Task: estimate the r2SCAN result for Ba3Pt2O7 (Cc).
Answer: atomic volume 16 Å3/atom

Q: What does the Boltzmann equation for a metal (r2SCAN, scaled by Ziman's formula, with PBEsol's spin-orbit correction) give for WNb4Ta4 (I4/mmm, #139) (spin-orbit: if heavy)?
A: The r2SCAN Ziman electron-phonon resistivity at 77 K, SOC-corrected where applicable is 4.38 μΩ cm.

Task: estimate the HSE06 result for Pr2PbSe4 (I-42d, #122).
Answer: ε_inf 9.70, lowest optical phonon frequency at Γ 29 cm^-1 and maximum zone-center phonon frequency with LO-TO splitting 202 cm^-1

Q: What does PBEsol give for the (11-23) face of Al7Au3Ho (R-3c, #167)?
A: The WF is 4.1 eV.

Task: estimate the r2SCAN result for WAlB (Cmcm).
Answer: net magnetization 0.0 μ_B/atom

Task: estimate the r2SCAN+rVV10 result for Sr2AuIn3 (Cm).
Answer: atomic volume 28 Å3/atom

Q: What does r2SCAN+rVV10 give for BaCu2O2 (I41/amd) (gap: G0W0, wavelength: 589, thickness: 500)?
A: The calculated Kane energy parameter of the lowest vertical band-to-band transition is 0.00 eV.

Task: estimate the Boltzmann equation in r2SCAN result for BiGeSbO6 (P312).
Answer: off-diagonal fraction κOD/κL at 300 K (BTE, r2SCAN) 4.18 %, κL,max/κL,min at 300 K (r2SCAN, BTE) 1.45, lattice contribution to the thermal conductivity along the least conducting axis at 300 K, calculated by solving the BTE with the r²SCAN functional 4.83 W/m·K, mean relative phonon linewidth at 300 K (BTE, r2SCAN) 1.40 % and avg. lattice thermal conductivity (LTC) at 300 K with the r2SCAN meta-GGA 6.27 W/m·K